Simulation summary

PBE+D3(BJ) predicts that SnPtSe4 in P-3m1 has a density of states within about 0.2 eV of the Fermi level of 0.169 states/eV per atom.
PBE gives tetragonal Cu2TlSe2 in I4/mmm, tetragonal (+2.4% biaxial strain parallel to (100), zero out-of-plane strain) a density of states within about 0.2 eV of the Fermi level of 0.495 states/eV per atom, an energy relative to the unstrained cell of 5.739 meV/atom and a mean in-plane stress, positive in tension of 1.697 GPa.